Calculated properties

- cubic manganese cobalt germanide Mn2CoGe [F-43m]: LDA (remark: doubtful: it includes the strain energy of another functional's geometry) energy of formation 0.1 eV/atom
- orthorhombic Sc-Ta-Mn compound Sc2TaMn [Imm2]: PBEsol energy of formation 0.0 eV/atom
- cubic Sc2GeTe4 [Fd-3m]: SevenNet-0 (machine-learned potential) energy of formation -0.9 eV/atom
- SrPtP6 [C2/m]: PET-OMat-S (machine-learned potential) energy of formation -0.5 eV/atom
- hexagonal Ti-Mo-Co-Al compound Ti3MoCo3Al [P-6m2]: RPA@r2SCAN energy of formation 0.0 eV/atom
- CrSi [P213]: PBEsol energy of formation -0.4 eV/atom; vs experimental value: formation enthalpy -53.3 kJ/mol (298 K, Knudsen effusion mass spectrometry)
- orthorhombic C3O2 [Cmce]: rev-vdW-DF2 energy of formation -0.3 eV/atom
- tetragonal hafnium iron silicide Hf2FeSi [I-4m2]: PBEsol energy of formation -0.6 eV/atom
- PbWF6 [R-3]: r2SCAN (remark: doubtful: it includes the strain energy of another functional's geometry) energy of formation -2.4 eV/atom
- tetragonal aluminum manganese nickel carbide AlMnNi2C [P4/mmm]: PBEsol energy of formation -0.3 eV/atom
- YAu4Li2 [I4/mmm]: r2SCAN energy of formation -0.7 eV/atom
- tetragonal AgCuPS4 [I-4]: PBEsol energy of formation -0.2 eV/atom